Calculated properties

Within r2SCAN meta-GGA, Nb4CrSi3 (space group I4/mcm) is found to have a hyperbolic bandwidth of 0.00 eV, a C*$_{ab}$ of 4, a CIE 1976 lightness (L*) of 78.7, an a* value of 2, a CIELAB yellow-blue coordinate b* of 3 and a smallest eigenvalue of the plasma frequency tensor of 1.93 eV. In2BiAs (space group I-42d) was studied in r2SCAN+rVV10, where its hyperbolic bandwidth equals 0.00 eV, its C*$_{ab}$ equals 4, its CIE 1976 lightness (L*) equals 69, its a* value equals 3, its CIELAB yellow-blue coordinate b* equals 3 and its integrated solar absorptance A$_{sol}$ of an optically flat surface equals 58 %. Within r2SCAN+rVV10, GeHfS (space group P4/nmm, no. 129) is found to have a hyperbolic bandwidth of 0.55 eV, a C*$_{ab}$ of 1, a CIE 1976 lightness (L*) of 72, an a* value of 0.00, a CIELAB yellow-blue coordinate b* of -1 and a smallest eigenvalue of the plasma frequency tensor of 1.12 eV. Within r2SCAN meta-GGA, Al$_3$Fe$_4$Si (space group P4/mmm, no. 123) is found to have a hyperbolic bandwidth of 0.00 eV, a C*$_{ab}$ of 3, a CIE 1976 lightness (L*) of 74, an a* value of 1, a CIELAB yellow-blue coordinate b* of 2 and a smallest eigenvalue of the plasma frequency tensor of 1.80 eV. Within r2SCAN meta-GGA, Fe$_4$GaMn (space group P-3m1, no. 164) is found to have a hyperbolic bandwidth of 0.00 eV, a C*$_{ab}$ of 6, a CIE 1976 lightness (L*) of 78, an a* value of 3, a CIELAB yellow-blue coordinate b* of 5 and a smallest eigenvalue of the plasma frequency tensor of 4.89 eV. Within r2SCAN meta-GGA, Sr2Zn5Si3 (space group P4mm) is found to have a hyperbolic bandwidth of 0.51 eV, a C*$_{ab}$ of 5, a CIE 1976 lightness (L*) of 75.1, an a* value of 2, a CIELAB yellow-blue coordinate b* of -5 and a smallest eigenvalue of the plasma frequency tensor of 2.12 eV. Hf4Zn2O (space group C2/m) was studied in r2SCAN meta-GGA, where its hyperbolic bandwidth equals 0.00 eV, its C*$_{ab}$ equals 4, its CIE 1976 lightness (L*) equals 74.7, its a* value equals 4, its CIELAB yellow-blue coordinate b* equals 2 and its smallest eigenvalue of the plasma frequency tensor equals 2.87 eV. B$_4$C$_3$Ni$_4$Y$_3$ (space group I4/mmm, no. 139) was studied in r2SCAN meta-GGA, where its hyperbolic bandwidth equals 0.00 eV, its C*$_{ab}$ equals 2, its CIE 1976 lightness (L*) equals 76, its a* value equals 2, its CIELAB yellow-blue coordinate b* equals -1 and its smallest eigenvalue of the plasma frequency tensor equals 2.62 eV. La$_4$O$_2$Si (space group R-3m, no. 166) was studied in r2SCAN+rVV10, where its hyperbolic bandwidth equals 0.00 eV, its C*$_{ab}$ equals 18, its CIE 1976 lightness (L*) equals 76.3, its a* value equals -2, its CIELAB yellow-blue coordinate b* equals 18 and its smallest eigenvalue of the plasma frequency tensor equals 1.86 eV. Within r2SCAN meta-GGA, Bi$_3$O$_2$Sr$_7$ (space group I4/mmm, no. 139) is found to have a hyperbolic bandwidth of 0.00 eV, a C*$_{ab}$ of 11, a CIE 1976 lightness (L*) of 60, an a* value of -4, a CIELAB yellow-blue coordinate b* of -10 and a smallest eigenvalue of the plasma frequency tensor of 1.23 eV. Pt$_4$Si (space group P4/nmm, no. 129) was studied in r2SCAN+rVV10, where its hyperbolic bandwidth equals 0.00 eV, its C*$_{ab}$ equals 5, its CIE 1976 lightness (L*) equals 80, its a* value equals 2, its CIELAB yellow-blue coordinate b* equals 5 and its smallest eigenvalue of the plasma frequency tensor equals 4.42 eV. delta-tantalum nitride (space group Fm-3m, no. 225) was studied in r2SCAN meta-GGA, where its hyperbolic bandwidth equals 0.00 eV, its C*$_{ab}$ equals 2, its CIE 1976 lightness (L*) equals 96.3, its a* value equals 2, its smallest eigenvalue of the plasma frequency tensor equals 10.99 eV and its median-to-maximum ratio of the plasma frequencies along the three principal axes equals 1. Within r2SCAN meta-GGA, Pd3Te4 (space group C2/m) is found to have a hyperbolic bandwidth of 0.00 eV, a C*$_{ab}$ of 7, a CIE 1976 lightness (L*) of 87, an a* value of -1, a CIELAB yellow-blue coordinate b* of 7 and a smallest eigenvalue of the plasma frequency tensor of 3.73 eV. Within r2SCAN meta-GGA, ScSi2 (space group Cmmm) is found to have a hyperbolic bandwidth of 0.00 eV, a C*$_{ab}$ of 4, a CIE 1976 lightness (L*) of 81, an a* value of 0.00, a CIELAB yellow-blue coordinate b* of 4 and a smallest eigenvalue of the plasma frequency tensor of 3.15 eV. Within r2SCAN+rVV10, Sn$_3$Ti$_2$ (space group Cmce, no. 64) is found to have a hyperbolic bandwidth of 0.00 eV, a C*$_{ab}$ of 3, a CIE 1976 lightness (L*) of 78, an a* value of 0.00, a CIELAB yellow-blue coordinate b* of 3 and a smallest eigenvalue of the plasma frequency tensor of 1.71 eV. Within r2SCAN meta-GGA, BaB6 (space group Pm-3m) is found to have a hyperbolic bandwidth of 0.00 eV, a C*$_{ab}$ of 1, a CIE 1976 lightness (L*) of 63, an a* value of 0.00, a CIELAB yellow-blue coordinate b* of 1 and an integrated solar absorptance A$_{sol}$ of an optically flat surface of 71 %. L12 Fe$_3$Ge was studied in r2SCAN meta-GGA, where its hyperbolic bandwidth equals 0.00 eV, its C*$_{ab}$ equals 8, its CIE 1976 lightness (L*) equals 82, its a* value equals -1, its CIELAB yellow-blue coordinate b* equals 8 and its smallest eigenvalue of the plasma frequency tensor equals 5.41 eV. copper germanium telluride (space group Imm2, no. 44) was studied in r2SCAN meta-GGA, where its hyperbolic bandwidth equals 0.00 eV, its C*$_{ab}$ equals 4, its CIE 1976 lightness (L*) equals 64.4, its a* value equals -3, its CIELAB yellow-blue coordinate b* equals -3 and its integrated solar absorptance A$_{sol}$ of an optically flat surface equals 64 %. PtSi$_2$Zr$_2$ (space group Immm, no. 71) was studied in r2SCAN meta-GGA, where its hyperbolic bandwidth equals 0.00 eV, its C*$_{ab}$ equals 1, its CIE 1976 lightness (L*) equals 74, its a* value equals 0.00, its CIELAB yellow-blue coordinate b* equals 1 and its smallest eigenvalue of the plasma frequency tensor equals 3.47 eV. NiSn$_2$Sr (space group Cmcm, no. 63) was studied in r2SCAN meta-GGA, where its hyperbolic bandwidth equals 0.00 eV, its C*$_{ab}$ equals 3, its CIE 1976 lightness (L*) equals 70.7, its a* value equals 3, its CIELAB yellow-blue coordinate b* equals -1 and its smallest eigenvalue of the plasma frequency tensor equals 3.84 eV. FeGa$_2$Mn (space group P4/mmm, no. 123) was studied in r2SCAN+rVV10, where its hyperbolic bandwidth equals 0.00 eV, its C*$_{ab}$ equals 2, its CIE 1976 lightness (L*) equals 74, its a* value equals -1, its CIELAB yellow-blue coordinate b* equals -2 and its smallest eigenvalue of the plasma frequency tensor equals 3.31 eV. Within r2SCAN meta-GGA, NSiTa$_3$ (space group Cmcm, no. 63) is found to have a hyperbolic bandwidth of 0.00 eV, a C*$_{ab}$ of 3, a CIE 1976 lightness (L*) of 77, an a* value of 3, a CIELAB yellow-blue coordinate b* of 0.0 and a smallest eigenvalue of the plasma frequency tensor of 2.56 eV. Pd2GaTe (space group Pmmn) was studied in r2SCAN meta-GGA, where its hyperbolic bandwidth equals 0.00 eV, its C*$_{ab}$ equals 3.9, its CIE 1976 lightness (L*) equals 77, its a* value equals 3, its CIELAB yellow-blue coordinate b* equals 2 and its smallest eigenvalue of the plasma frequency tensor equals 4.39 eV. Within r2SCAN meta-GGA, NP$_2$Zr$_6$ (space group P-62m, no. 189) is found to have a hyperbolic bandwidth of 0.00 eV, a C*$_{ab}$ of 4, a CIE 1976 lightness (L*) of 79, an a* value of -1, a CIELAB yellow-blue coordinate b* of 4 and a smallest eigenvalue of the plasma frequency tensor of 1.66 eV. Within r2SCAN meta-GGA, La$_4$Te$_3$Zn (space group Cmmm, no. 65) is found to have a hyperbolic bandwidth of 0.00 eV, a C*$_{ab}$ of 16, a CIE 1976 lightness (L*) of 54, an a* value of 16, a CIELAB yellow-blue coordinate b* of -2 and a smallest eigenvalue of the plasma frequency tensor of 1.75 eV. Ni6ZnSn (space group Fm-3m) was studied in r2SCAN meta-GGA, where its hyperbolic bandwidth equals 0.00 eV, its C*$_{ab}$ equals 11, its CIE 1976 lightness (L*) equals 85, its a* value equals -3, its CIELAB yellow-blue coordinate b* equals 10 and its smallest eigenvalue of the plasma frequency tensor equals 3.74 eV. Within r2SCAN meta-GGA, Cr$_5$S$_8$ (space group C2/m, no. 12) is found to have a hyperbolic bandwidth of 0.00 eV, a C*$_{ab}$ of 1, a CIE 1976 lightness (L*) of 66, an a* value of -1, a CIELAB yellow-blue coordinate b* of 0.0 and an integrated solar absorptance A$_{sol}$ of an optically flat surface of 65 %. Within r2SCAN meta-GGA, RhCu2Ga7 (space group P4/mnc) is found to have a hyperbolic bandwidth of 0.00 eV, a C*$_{ab}$ of 2, a CIE 1976 lightness (L*) of 85, an a* value of -1, a CIELAB yellow-blue coordinate b* of -2 and a smallest eigenvalue of the plasma frequency tensor of 3.24 eV. AgSe$_3$Sn$_2$ (space group Immm, no. 71) was studied in r2SCAN+rVV10, where its hyperbolic bandwidth equals 0.00 eV, its C*$_{ab}$ equals 2, its CIE 1976 lightness (L*) equals 79, its a* value equals -2, its CIELAB yellow-blue coordinate b* equals 1 and its smallest eigenvalue of the plasma frequency tensor equals 3.21 eV. Within r2SCAN meta-GGA, IrSi$_3$Sr (space group I4mm, no. 107) is found to have a hyperbolic bandwidth of 0.00 eV, a C*$_{ab}$ of 11, a CIE 1976 lightness (L*) of 80, an a* value of 1, a CIELAB yellow-blue coordinate b* of 11 and a smallest eigenvalue of the plasma frequency tensor of 4.08 eV. BaNi$_2$Si$_2$ (space group Cmcm, no. 63) was studied in r2SCAN meta-GGA, where its hyperbolic bandwidth equals 0.00 eV, its C*$_{ab}$ equals 5, its CIE 1976 lightness (L*) equals 73, its a* value equals 1, its CIELAB yellow-blue coordinate b* equals 5 and its smallest eigenvalue of the plasma frequency tensor equals 2.92 eV. Within r2SCAN meta-GGA, CaCdPb (space group P-62m) is found to have a hyperbolic bandwidth of 0.00 eV, a C*$_{ab}$ of 2, a CIE 1976 lightness (L*) of 82, an a* value of 0.00, a CIELAB yellow-blue coordinate b* of 2 and a smallest eigenvalue of the plasma frequency tensor of 1.99 eV.